First-principles data

- BaSr2Sc2S6 (I4mm): PBEsol formation energy per atom -2.0 eV/atom
- tetragonal scheelite BiVO4 (I41/a, tetragonal): PBEsol formation energy per atom -2.0 eV/atom
- monoclinic WMoTe4 (Cm, monoclinic): MACE-MPA-0 (machine-learned potential) (remark: doubtful: it includes the strain energy of another functional's geometry) formation energy per atom -0.2 eV/atom
- cubic NaCdGa2 (Fm-3m, cubic): MACE-MPA-0 (machine-learned potential) formation energy per atom 0.0 eV/atom
- orthorhombic Zr2PbSi (Pmn21, orthorhombic): PBE formation energy per atom -0.4 eV/atom
- TaNbAl6 (C2/m): PBEsol formation energy per atom -0.4 eV/atom
- tetragonal In4SbAs2P (P-42m, tetragonal): LDA formation energy per atom -0.2 eV/atom
- orthorhombic HfPdSi (Pnma, orthorhombic): PET-OMat-S+D3(BJ) (machine-learned potential) formation energy per atom -1.0 eV/atom
- triclinic Mg3ZnSi4N8 (P1, triclinic): PBE+D2 (remark: doubtful: it includes the strain energy of another functional's geometry) formation energy per atom -1.2 eV/atom
- cubic double perovskite Cs2InBiCl6: PET-OMat-S (machine-learned potential) formation energy per atom -1.6 eV/atom
- rhombohedral NiSnSb2 (R3m, rhombohedral): PBE formation energy per atom 0.2 eV/atom
- NaYS2 (R-3m): rSCAN (remark: doubtful: it includes the strain energy of another functional's geometry) formation energy per atom -2.2 eV/atom